DFT results

compound & space group & case & theory & remark & result \\
\hline
monoclinic hafnium dioxide & - & $\mathrm{Fe_{Hf}}$ defect, defect density 1e20 cm-3, -1 charge state, 5 unpaired spins, electron-phonon scattering not included & r2SCAN + T-matrix and Boltzmann transport & this method missed its lab check on dopants that give free carriers; leaves out scattering by the defect's spin or reorientation; the host's anharmonic force constants fit less well than usual & average defect scattering rate of 1.5 THz phonons from mass contrast alone 0.50 ns⁻¹; average defect scattering rate of 2 THz phonons from mass contrast alone 1.6 ns⁻¹; average defect scattering rate of 3 THz phonons from mass contrast alone 9.9 ns⁻¹; average defect scattering rate of 4 THz phonons from mass contrast alone 34 ns⁻¹; average defect scattering rate of 6 THz phonons from mass contrast alone 48 ns⁻¹; average defect scattering rate of 8 THz phonons from mass contrast alone 32 ns⁻¹ \\
3C-SiC & F-43m & Pd on Si's site, charge +2, no free-carrier scattering, 1e20 defects/cm³ & HSE06 (partly with r2SCAN force constants) + T-matrix and Boltzmann transport & the same calculation in r2SCAN missed its lab check on dopants that give free carriers; from a small supercell, whose images affect the defect strongly & average defect scattering rate of 2 THz phonons from mass contrast alone 0.64 ns⁻¹; average defect scattering rate of 3 THz phonons from mass contrast alone 4.8 ns⁻¹; average defect scattering rate of 4 THz phonons from mass contrast alone 30 ns⁻¹; average defect scattering rate of 6 THz phonons from mass contrast alone 350 ns⁻¹; average defect scattering rate of 8 THz phonons from mass contrast alone 89 ns⁻¹; average defect scattering rate of 12 THz phonons from mass contrast alone 58 ns⁻¹ \\
zinc-blende GeSi & F-43m & V on Ge's site, ordered model, charge -1, 2 unpaired electrons, no free-carrier scattering, 1e20 defects/cm³ & PBEsol (partly with r2SCAN force constants) + T-matrix and Boltzmann transport & the same calculation in r2SCAN missed its lab check on dopants that give free carriers; leaves out scattering by the defect's spin or reorientation; from a small supercell, whose images affect the defect strongly; the real, disordered material conducts heat much less well & average defect scattering rate of 0.5 THz phonons from mass contrast alone 0.0011 ns⁻¹; average defect scattering rate of 1 THz phonons from mass contrast alone 0.018 ns⁻¹; average defect scattering rate of 1.5 THz phonons from mass contrast alone 0.11 ns⁻¹; average defect scattering rate of 2 THz phonons from mass contrast alone 0.52 ns⁻¹; average defect scattering rate of 3 THz phonons from mass contrast alone 7.6 ns⁻¹; average defect scattering rate of 4 THz phonons from mass contrast alone 13 ns⁻¹ \\
cubic boron monoarsenide & F$\bar{4}$3m & $\mathrm{O_{As}}$ defect, charge state -1, 2 unpaired electrons, off-center O, free-carrier scattering neglected, defect concentration 1 × 10²⁰ cm⁻³ & PBEsol (partly with r2SCAN force constants) + T-matrix and Boltzmann transport & the same calculation in r2SCAN missed its lab check on dopants that give free carriers; leaves out scattering by the defect's spin or reorientation; from a small supercell, whose images affect the defect strongly & average defect scattering rate of 1.5 THz phonons from mass contrast alone 0.14 ns⁻¹; average defect scattering rate of 2 THz phonons from mass contrast alone 0.44 ns⁻¹; average defect scattering rate of 3 THz phonons from mass contrast alone 2.2 ns⁻¹; average defect scattering rate of 4 THz phonons from mass contrast alone 8.3 ns⁻¹; average defect scattering rate of 6 THz phonons from mass contrast alone 47 ns⁻¹; average defect scattering rate of 8 THz phonons from mass contrast alone 52 ns⁻¹ \\
beta-Si3N4 & P63/m & Sc on Si's site, charge -1, no free-carrier scattering, 1e20 defects/cm³ & PBEsol (partly with r2SCAN force constants) + T-matrix and Boltzmann transport & the same calculation in r2SCAN missed its lab check on dopants that give free carriers; this method makes the pure crystal's conductivity far too high & average defect scattering rate of 2 THz phonons from mass contrast alone 0.060 ns⁻¹; average defect scattering rate of 3 THz phonons from mass contrast alone 0.40 ns⁻¹; average defect scattering rate of 4 THz phonons from mass contrast alone 1.1 ns⁻¹; average defect scattering rate of 6 THz phonons from mass contrast alone 9.9 ns⁻¹; average defect scattering rate of 8 THz phonons from mass contrast alone 18 ns⁻¹; average defect scattering rate of 12 THz phonons from mass contrast alone 19 ns⁻¹ \\
aluminium nitride & - & $\mathrm{Au_{Al}}$ defect, defect density 1e20 cm-3, +1 charge state, 3 unpaired spins, electron-phonon scattering not included & HSE06 (partly with r2SCAN force constants) + T-matrix and Boltzmann transport & the same calculation in r2SCAN missed its lab check on dopants that give free carriers; leaves out scattering by the defect's spin or reorientation; from a small supercell, whose images affect the defect strongly & average defect scattering rate of 2 THz phonons from mass contrast alone 9.3 ns⁻¹; average defect scattering rate of 3 THz phonons from mass contrast alone 200 ns⁻¹; average defect scattering rate of 4 THz phonons from mass contrast alone 490 ns⁻¹; average defect scattering rate of 6 THz phonons from mass contrast alone 82 ns⁻¹; average defect scattering rate of 8 THz phonons from mass contrast alone 57 ns⁻¹; average defect scattering rate of 12 THz phonons from mass contrast alone 77 ns⁻¹ \\
ZnInGaO4 & R3m & Na on In's site, ordered model, charge -2, no free-carrier scattering, 1e20 defects/cm³ & r2SCAN + T-matrix and Boltzmann transport & this method missed its lab check on dopants that give free carriers; the change in the bonds probably reaches beyond the atoms calculated; the real, disordered material conducts heat much less well & average defect scattering rate of 0.5 THz phonons from mass contrast alone 0.0095 ns⁻¹; average defect scattering rate of 1 THz phonons from mass contrast alone 0.14 ns⁻¹; average defect scattering rate of 1.5 THz phonons from mass contrast alone 0.69 ns⁻¹; average defect scattering rate of 2 THz phonons from mass contrast alone 1.5 ns⁻¹; average defect scattering rate of 3 THz phonons from mass contrast alone 12 ns⁻¹; average defect scattering rate of 4 THz phonons from mass contrast alone 27 ns⁻¹ \\
α-Al2O3 & R-3c & Sb on Al's site, neutral, 1e20 defects/cm³ & PBEsol (partly with r2SCAN force constants) + T-matrix and Boltzmann transport & the same calculation in r2SCAN missed its lab check & average defect scattering rate of 2 THz phonons from mass contrast alone 1.4 ns⁻¹; average defect scattering rate of 3 THz phonons from mass contrast alone 13 ns⁻¹; average defect scattering rate of 4 THz phonons from mass contrast alone 140 ns⁻¹; average defect scattering rate of 6 THz phonons from mass contrast alone 120 ns⁻¹; average defect scattering rate of 8 THz phonons from mass contrast alone 72 ns⁻¹; average defect scattering rate of 12 THz phonons from mass contrast alone 39 ns⁻¹ \\
aluminium arsenide & - & $\mathrm{B_{As}}$ defect, charge -2, defect conc. 1E20 cm-3, w/o free-carrier scattering & PBEsol (partly with r2SCAN force constants) + T-matrix and Boltzmann transport & the same calculation in r2SCAN missed its lab check on dopants that give free carriers & average defect scattering rate of 0.5 THz phonons from mass contrast alone 0.014 ns⁻¹; average defect scattering rate of 1 THz phonons from mass contrast alone 0.23 ns⁻¹; average defect scattering rate of 1.5 THz phonons from mass contrast alone 1.2 ns⁻¹; average defect scattering rate of 2 THz phonons from mass contrast alone 4.7 ns⁻¹; average defect scattering rate of 3 THz phonons from mass contrast alone 38 ns⁻¹; average defect scattering rate of 4 THz phonons from mass contrast alone 85 ns⁻¹ \\
rutile tin(IV) oxide & P4$_{2}$/mnm & $\mathrm{W_{Sn}}$ defect, charge +2, defect conc. 1E20 cm-3, w/o free-carrier scattering & HSE06 (partly with r2SCAN force constants) + T-matrix and Boltzmann transport & the same calculation in r2SCAN missed its lab check on dopants that give free carriers; the change in the bonds probably reaches beyond the atoms calculated & average defect scattering rate of 1.5 THz phonons from mass contrast alone 0.30 ns⁻¹; average defect scattering rate of 2 THz phonons from mass contrast alone 1.4 ns⁻¹; average defect scattering rate of 3 THz phonons from mass contrast alone 19 ns⁻¹; average defect scattering rate of 4 THz phonons from mass contrast alone 19 ns⁻¹; average defect scattering rate of 6 THz phonons from mass contrast alone 14 ns⁻¹; average defect scattering rate of 8 THz phonons from mass contrast alone 11 ns⁻¹ \\
cubic indium sesquioxide & - & $\mathrm{Ta_{In}}$ defect, In position of site symmetry C2, defect charge +2, defect density 1E20/cm³, electron-phonon scattering not included & r2SCAN + T-matrix and Boltzmann transport & this method missed its lab check on dopants that give free carriers & average defect scattering rate of 0.5 THz phonons from mass contrast alone 0.0053 ns⁻¹; average defect scattering rate of 1 THz phonons from mass contrast alone 0.093 ns⁻¹; average defect scattering rate of 1.5 THz phonons from mass contrast alone 0.57 ns⁻¹; average defect scattering rate of 2 THz phonons from mass contrast alone 2.6 ns⁻¹; average defect scattering rate of 3 THz phonons from mass contrast alone 19 ns⁻¹; average defect scattering rate of 4 THz phonons from mass contrast alone 23 ns⁻¹ \\
germanium & - & $\mathrm{Mo_{Ge}}$ defect, neutral charge state, spin moment 2 μ$_{B}$, defect density 1×10²⁰ cm⁻³ & HSE06 (partly with r2SCAN force constants) + T-matrix and Boltzmann transport & the same calculation in r2SCAN missed its lab check; leaves out scattering by the defect's spin or reorientation; from a small supercell, whose images affect the defect strongly & average defect scattering rate of 0.5 THz phonons from mass contrast alone 0.0011 ns⁻¹; average defect scattering rate of 1 THz phonons from mass contrast alone 0.021 ns⁻¹; average defect scattering rate of 1.5 THz phonons from mass contrast alone 0.16 ns⁻¹; average defect scattering rate of 2 THz phonons from mass contrast alone 1.5 ns⁻¹; average defect scattering rate of 3 THz phonons from mass contrast alone 2.8 ns⁻¹; average defect scattering rate of 4 THz phonons from mass contrast alone 1.3 ns⁻¹ \\
gallium monoarsenide & - & $\mathrm{Sn_{As}}$ defect, charge -1, defect conc. 1E20 cm-3, w/o free-carrier scattering & PBEsol (partly with r2SCAN force constants) + T-matrix and Boltzmann transport & the same calculation in r2SCAN missed its lab check on dopants that give free carriers & average defect scattering rate of 0.5 THz phonons from mass contrast alone 0.0055 ns⁻¹; average defect scattering rate of 1 THz phonons from mass contrast alone 0.12 ns⁻¹; average defect scattering rate of 1.5 THz phonons from mass contrast alone 1.5 ns⁻¹; average defect scattering rate of 2 THz phonons from mass contrast alone 8.5 ns⁻¹; average defect scattering rate of 3 THz phonons from mass contrast alone 4.9 ns⁻¹; average defect scattering rate of 4 THz phonons from mass contrast alone 3.4 ns⁻¹ \\
zinc-blende GaP & F-43m & C on P's site, charge -1, no free-carrier scattering, 1e20 defects/cm³ & PBEsol (partly with r2SCAN force constants) + T-matrix and Boltzmann transport & the same calculation in r2SCAN missed its lab check on dopants that give free carriers & average defect scattering rate of 0.5 THz phonons from mass contrast alone 0.00080 ns⁻¹; average defect scattering rate of 1 THz phonons from mass contrast alone 0.014 ns⁻¹; average defect scattering rate of 1.5 THz phonons from mass contrast alone 0.079 ns⁻¹; average defect scattering rate of 2 THz phonons from mass contrast alone 0.34 ns⁻¹; average defect scattering rate of 3 THz phonons from mass contrast alone 3.3 ns⁻¹ \\
β-gallia & - & $\mathrm{Be_{Ga}}$ defect, tetrahedrally coordinated Ga site, charge state -1, free-carrier scattering neglected, defect concentration 1 × 10²⁰ cm⁻³ & r2SCAN + T-matrix and Boltzmann transport & this method missed its lab check on dopants that give free carriers; the change in the bonds probably reaches beyond the atoms calculated & average defect scattering rate of 1.5 THz phonons from mass contrast alone 0.28 ns⁻¹; average defect scattering rate of 2 THz phonons from mass contrast alone 0.94 ns⁻¹; average defect scattering rate of 3 THz phonons from mass contrast alone 4.1 ns⁻¹; average defect scattering rate of 4 THz phonons from mass contrast alone 16 ns⁻¹; average defect scattering rate of 6 THz phonons from mass contrast alone 45 ns⁻¹ \\
cubic diamond (carbon) & - & $\mathrm{S_{C}}$ defect, 1 × 10²⁰ cm⁻³ defects in the +1 charge state, 1 unpaired electron each, excluding scattering by free carriers & PBEsol (partly with r2SCAN force constants) + T-matrix and Boltzmann transport & the same calculation in r2SCAN missed its lab check on dopants that give free carriers; leaves out scattering by the defect's spin or reorientation; from a small supercell, whose images affect the defect strongly; the force constants are rough & average defect scattering rate of 4 THz phonons from mass contrast alone 0.14 ns⁻¹; average defect scattering rate of 6 THz phonons from mass contrast alone 0.85 ns⁻¹; average defect scattering rate of 8 THz phonons from mass contrast alone 3.6 ns⁻¹; average defect scattering rate of 12 THz phonons from mass contrast alone 54 ns⁻¹; average defect scattering rate of 16 THz phonons from mass contrast alone 120 ns⁻¹; average defect scattering rate of 24 THz phonons from mass contrast alone 63 ns⁻¹ \\